| Formula | Space group | Method | Remark | Energy relative to the composition-weighted average of PbS and PbTe in their Fm-3m forms [meV per atom] |
|---|---|---|---|---|
| ordered PbTe<sub>0.75</sub>S<sub>0.25</sub> | Pm-3m, No. 221 | r2SCAN meta-GGA | doubtful: the cell and its end members may not have kept one structure | 61.70 |
| ordered PbTe<sub>0.25</sub>S<sub>0.75</sub> | Pm-3m, No. 221 | PET-MAD-S 1.6 (machine-learned potential) | doubtful: the cell and its end members may not have kept one structure | 74.52 |